DFT results

Q: What does DFT-r2SCAN give for Os2P2Sr (I4/mmm)?
A: The reflectance (450 nm) is 38 %, the reflectance (550 nm) is 32 %, the reflectance (633 nm) is 42 % and the reflectance (650 nm) is 44 %.

Q: What does DFT-r2SCAN give for La2Au4InGa3 (P-4m2)?
A: The reflectance (450 nm) is 43 %, the reflectance (550 nm) is 57 %, the reflectance (633 nm) is 59 % and the reflectance (650 nm) is 59 %.

Q: What does DFT-r2SCAN give for Ir2Ru (P-3m1)?
A: The reflectance (450 nm) is 75 %, the reflectance (550 nm) is 76 %, the reflectance (633 nm) is 76 % and the reflectance (650 nm) is 77 %.

Q: What does DFT-r2SCAN give for Rh4Si4Y3 (Immm)?
A: The reflectance (450 nm) is 43 %, the reflectance (550 nm) is 51 %, the reflectance (633 nm) is 60 % and the reflectance (650 nm) is 60 %.

Q: What does DFT-r2SCAN give for InPd2Zn2 (P4/mbm)?
A: The reflectance (450 nm) is 51 %, the reflectance (550 nm) is 55 %, the reflectance (633 nm) is 63 % and the reflectance (650 nm) is 65 %.

Task: estimate the DFT-r2SCAN result for AuBIr3La (P6/mmm).
Answer: reflectance (450 nm) 48 %, reflectance (550 nm) 46 %, reflectance (633 nm) 55 % and reflectance (650 nm) 57 %

Q: What does DFT-r2SCAN give for Sr2PtZn3Ga4 (P-4m2)?
A: The reflectance (450 nm) is 49 %, the reflectance (550 nm) is 61 %, the reflectance (633 nm) is 69 % and the reflectance (650 nm) is 69 %.

Q: What does DFT-r2SCAN give for W5N6 (P63/mcm)?
A: The reflectance (450 nm) is 45 %, the reflectance (550 nm) is 48 %, the reflectance (633 nm) is 48 % and the reflectance (650 nm) is 48 %.

Task: estimate the DFT-r2SCAN result for As3Ba2Pd3 (Immm).
Answer: reflectance (450 nm) 38 %, reflectance (550 nm) 41 %, reflectance (633 nm) 41 % and reflectance (650 nm) 42 %

Q: What does DFT-r2SCAN give for Ca3Al2Ge2 (C2/m)?
A: The reflectance (450 nm) is 45 %, the reflectance (550 nm) is 42 %, the reflectance (633 nm) is 47 % and the reflectance (650 nm) is 48 %.

Q: What does DFT-r2SCAN give for BaMg2Si (P4/nmm)?
A: The reflectance (450 nm) is 52 %, the reflectance (550 nm) is 52 %, the reflectance (633 nm) is 48 % and the reflectance (650 nm) is 47 %.

Task: estimate the r2SCAN+rVV10 result for CmAs (Fm-3m).
Answer: reflectance (450 nm) 34 %, reflectance (550 nm) 36 %, reflectance (633 nm) 36 % and reflectance (650 nm) 36 %

Q: What does DFT-r2SCAN give for ErRh3B2 (P6/mmm)?
A: The reflectance (450 nm) is 47 %, the reflectance (550 nm) is 55 %, the reflectance (633 nm) is 58 % and the reflectance (650 nm) is 59 %.

Q: What does DFT-r2SCAN give for GaInY2 (P4/mmm)?
A: The reflectance (450 nm) is 57 %, the reflectance (550 nm) is 54 %, the reflectance (633 nm) is 55 % and the reflectance (650 nm) is 55 %.

Task: estimate the DFT-r2SCAN result for Sc5Sn2Ge2 (Cmce).
Answer: reflectance (450 nm) 45 %, reflectance (550 nm) 43 %, reflectance (633 nm) 46 % and reflectance (650 nm) 46 %

Task: estimate the r2SCAN+rVV10 result for Ta2S8I (I422).
Answer: reflectance (450 nm) 37 %, reflectance (550 nm) 31 %, reflectance (633 nm) 26 % and reflectance (650 nm) 26 %

Task: estimate the DFT-r2SCAN result for MoW5 (Cmmm).
Answer: reflectance (450 nm) 52 %, reflectance (550 nm) 56 %, reflectance (633 nm) 55 % and reflectance (650 nm) 55 %

Q: What does DFT-r2SCAN give for CaAu2Ga (R-3m)?
A: The reflectance (450 nm) is 50 %, the reflectance (550 nm) is 68 %, the reflectance (633 nm) is 74 % and the reflectance (650 nm) is 74 %.

Q: What does DFT-r2SCAN give for Al5Mo (P6322)?
A: The reflectance (450 nm) is 56 %, the reflectance (550 nm) is 58 %, the reflectance (633 nm) is 56 % and the reflectance (650 nm) is 55 %.

Task: estimate the r2SCAN+rVV10 result for La3RhSe2 (I4/mmm).
Answer: reflectance (450 nm) 30 %, reflectance (550 nm) 25 %, reflectance (633 nm) 28 % and reflectance (650 nm) 30 %

Task: estimate the DFT-r2SCAN result for Y2Cu3AuAl4 (P-4m2).
Answer: reflectance (450 nm) 43 %, reflectance (550 nm) 43 %, reflectance (633 nm) 65 % and reflectance (650 nm) 68 %

Task: estimate the r2SCAN+rVV10 result for Ba3Bi7Pd2 (Cmmm).
Answer: reflectance (450 nm) 53 %, reflectance (550 nm) 56 %, reflectance (633 nm) 58 % and reflectance (650 nm) 58 %

Q: What does DFT-r2SCAN give for Ba2PtZn3 (Fmmm)?
A: The reflectance (450 nm) is 41 %, the reflectance (550 nm) is 59 %, the reflectance (633 nm) is 63 % and the reflectance (650 nm) is 64 %.

Task: estimate the r2SCAN+rVV10 result for Ag2LaSb2 (Cmcm).
Answer: reflectance (450 nm) 49 %, reflectance (550 nm) 47 %, reflectance (633 nm) 49 % and reflectance (650 nm) 49 %

Q: What does r2SCAN+rVV10 give for CaSb2 (Cmcm)?
A: The reflectance (450 nm) is 46 %, the reflectance (550 nm) is 53 %, the reflectance (633 nm) is 61 % and the reflectance (650 nm) is 63 %.

Q: What does DFT-r2SCAN give for Cr2RuTa3 (P4/mmm)?
A: The reflectance (450 nm) is 56 %, the reflectance (550 nm) is 57 %, the reflectance (633 nm) is 56 % and the reflectance (650 nm) is 56 %.

Task: estimate the r2SCAN+rVV10 result for La4CTe2S (P2/m).
Answer: reflectance (450 nm) 25 %, reflectance (550 nm) 21 %, reflectance (633 nm) 21 % and reflectance (650 nm) 24 %

Task: estimate the DFT-r2SCAN result for B2Ir3 (Fdd2).
Answer: reflectance (450 nm) 47 %, reflectance (550 nm) 50 %, reflectance (633 nm) 55 % and reflectance (650 nm) 56 %

Q: What does DFT-r2SCAN give for Nb4Ru5Sc (P4/mmm)?
A: The reflectance (450 nm) is 62 %, the reflectance (550 nm) is 56 %, the reflectance (633 nm) is 52 % and the reflectance (650 nm) is 51 %.

Q: What does DFT-r2SCAN give for Al2IrNb (P4/mmm)?
A: The reflectance (450 nm) is 51 %, the reflectance (550 nm) is 50 %, the reflectance (633 nm) is 53 % and the reflectance (650 nm) is 53 %.

Task: estimate the DFT-r2SCAN result for AuGe2LaNi (P4/nmm).
Answer: reflectance (450 nm) 45 %, reflectance (550 nm) 49 %, reflectance (633 nm) 48 % and reflectance (650 nm) 49 %

Task: estimate the DFT-r2SCAN result for GaGe2Pt7 (I4/mmm).
Answer: reflectance (450 nm) 58 %, reflectance (550 nm) 61 %, reflectance (633 nm) 60 % and reflectance (650 nm) 60 %